{"compound": "MnFePtNi", "space_group": "Pmmm", "system": "+0.8% uniaxial strain parallel to [100]", "method": "DFT-PBE", "volume [Å³/atom]": 13.1}
{"compound": "TaWMo2N2", "space_group": "P2_1/m", "system": "-3% uniaxial strain parallel to [100]", "method": "DFT-PBEsol", "calculated band gap [eV]": 0.00}